Computed values

Calculations on the (110) face of VNiSi in F4̄3m, cubic (film thickness 5.7 Å) with GGA-PBEsol (remark: doubtful) yield a density of electronic states g(E) within roughly 0.2 eV on either side of the Fermi level of 0.569 states/eV per atom and a spin polarization near the Fermi level of -10.40 %.

With GGA-PBEsol, we obtain for the (100) face of RhCuAl₄ in I422, tetragonal (film thickness 6.0 Å) a density of electronic states g(E) within roughly 0.2 eV on either side of the Fermi level of 0.631 states/eV per atom.

Calculations on the (112̄0) face of iron palladium in R3̄m, rhombohedral (film thickness 8.0 Å) with GGA-PBE yield a density of electronic states g(E) within roughly 0.2 eV on either side of the Fermi level of 0.829 states/eV per atom, a spin polarization near the Fermi level of -66.61 % and a highest spin moment of any atom of 2.985 Bohr magnetons.

With GGA-PBEsol, we obtain for a (110)-oriented film of YCu (≈7 Å thick, Y → Sc substitution at the outermost Y sites) a density of electronic states g(E) within roughly 0.2 eV on either side of the Fermi level of 1.075 states/eV per atom.